Simulation summary

Crystal, Symmetry, Functional, Result
CuC2O4·3H2O, Pcca, r2SCAN+U+rVV10, average QTAIM charge of Cu 1.34 e; average QTAIM charge of H 0.65 e; average QTAIM charge of C 1.75 e; average QTAIM charge of O -1.25 e
monoclinic V3Co7, C2/m, r2SCAN, average QTAIM charge of V 1.06 e; average QTAIM charge of Co -0.45 e
tetragonal CaRhGaGe2, I-4m2, r2SCAN, average QTAIM charge of Ca 1.39 e; average QTAIM charge of Rh -0.73 e; average QTAIM charge of Ga 0.33 e; average QTAIM charge of Ge -0.49 e
tetragonal TiSiAs, P4/nmm, r2SCAN, average QTAIM charge of Ti 1.40 e; average QTAIM charge of Si -0.52 e; average QTAIM charge of As -0.88 e
monoclinic LiFe(SeO4)Cl, P21/m, r2SCAN+U, average QTAIM charge of Li 0.91 e; average QTAIM charge of Fe 1.52 e; average QTAIM charge of Se 3.00 e; average QTAIM charge of Cl -0.76 e; average QTAIM charge of O -1.17 e
Y2TiInN, P4/mmm, r2SCAN, average QTAIM charge of Y 1.56 e; average QTAIM charge of Ti 0.90 e; average QTAIM charge of In -1.97 e; average QTAIM charge of N -2.04 e
trigonal NaLi2CoH6, P-3m1, r2SCAN, average QTAIM charge of Na 0.85 e; average QTAIM charge of Li 0.89 e; average QTAIM charge of Co 0.28 e; average QTAIM charge of H -0.49 e
orthorhombic Ag2In, Cmcm, r2SCAN, average QTAIM charge of Ag -0.17 e; average QTAIM charge of In 0.33 e
rhombohedral Rb2ZrTe3O12, R-3m, r2SCAN, average QTAIM charge of Rb 0.92 e; average QTAIM charge of Zr 2.74 e; average QTAIM charge of Te 3.52 e; average QTAIM charge of O -1.26 e
monoclinic Sc2Zr3Sn4, P21/c, r2SCAN, average QTAIM charge of Sc 1.47 e; average QTAIM charge of Zr 1.16 e; average QTAIM charge of Sn -1.60 e
orthorhombic Eu2BiS4, Pnma, r2SCAN, average QTAIM charge of Eu 1.69 e; average QTAIM charge of Bi 1.36 e; average QTAIM charge of S -1.19 e
orthorhombic CaMgBi3, Pbcm, r2SCAN+rVV10, average QTAIM charge of Ca 1.37 e; average QTAIM charge of Mg 1.49 e; average QTAIM charge of Bi -0.95 e